First-principles data

formula, method, interfacial energy γ [J/m2]
Er on GaP(001), r²SCAN, -3.62